We ran ωB97X-D3(BJ) on the transition state of the gas-phase abstraction RuCl4 + H → RuCl3 + HCl (quartet path) and found that its magnitude of the imaginary frequency is 800 cm-1, its Ru-H distance (additional bond between the two reactants) is 1.60 Å, its Ru-H Mayer bond order (additional bond between the two reactants) is 0.65, its total Hirshfeld charge on the first reactant's atoms is -0.07 e and its net spin population on the first reactant's atoms is 3.02.
When the saddle point for the gas-phase SiCl(CH3)3 + Si2H6 → CH3Si(CH3)2SiH3 + SiH3Cl silylation reaction (on the singlet potential energy surface) is calculated with ωB97X-D3(BJ), the magnitude of the imaginary frequency is 293 cm-1, the Si-Si distance (additional bond between the two reactants) is 2.86 Å, the Si-Si Mayer bond order (additional bond between the two reactants) is 0.26 and the total Hirshfeld charge on the first reactant's atoms is -0.02 e.